Calculations on a Mg_Ca center in calcium tungsten oxide [No. 13] (1 out of 4) with DFT-r2SCAN yield a theoretical widest gap in the density of states around EF of 3.934 eV and a theoretical highest occupied to lowest unoccupied eigenvalue gap of 3.934 eV.

With RS-DDH, we obtain for Re substituting for Ga (site 2 of 2) in CaGa4O7 [C2/c] (1 in 8) (remark: doubtful) a theoretical widest gap in the density of states around EF of 2.891 eV.

Calculations on a Pd_In center in wolframite indium niobate (1 out of 4) with DFT-HSE06 yield a theoretical widest gap in the density of states around EF of 1.647 eV, a theoretical highest occupied to lowest unoccupied eigenvalue gap of 1.647 eV, a total magnetic moment per cell of 1 Bohr magnetons and a largest on-site spin moment of 0.628 Bohr magnetons.

With RS-DDH, we obtain for a neutral Ca interstitial in CaPS3 [R-3] (40-atom cell) a theoretical widest gap in the density of states around EF of 3.215 eV and a largest on-site spin moment of 0.046 Bohr magnetons.